First-principles data

transition-state theory on r2SCAN+rVV10 predicts that the reaction BuSH → SBu* + H* (by S-H scission, on the surface's metal atoms; BuSH = butanethiol) on Cu(100), with half a layer of Cl in fourfold hollows (c(2×2)) (A = 1.01 nm², P = 10 Pa) (remark: this method missed its lab check on sticking probabilities; other bonds change too; with estimated vibrations) has a base-10 logarithm of the Arrhenius A factor for reaction from the adsorbed precursor state in s⁻¹ at 250 °C of 11.0 and a log10(k/s⁻¹) from the adsorbed state at 250 °C of -3.6.